According to r2SCAN, interstitial H near the amorphous Al2O3/β-Ga2O3(-201) interface (host a-Al2O3, depth from interface 1: 4.7 Å, bonded neighbors: 1 O at q = +1, 2 Al at q = -1) (remark: one site in one model; one charge is only metastable; its depth differs with its charge; the same calculation in HSE06 missed its lab check) has a (+1/0) charge transition level above the VBM of β-Ga2O3 of 5.73 eV and a (+1/-1) charge transition level above the VBM of β-Ga2O3 of 4.20 eV.
According to HISS, interstitial H near the amorphous SiO2/β-Ga2O3(-201) interface (5.2 Å into the β-Ga2O3 from interface 1, bonded to 1 O at charge +1, bonded to 1 Ga at charge -1) (remark: one site in one model; its depth differs with its charge; the same calculation in HSE06 missed its lab check) has a (+1/-1) charge transition level above the VBM of β-Ga2O3 of 4.76 eV.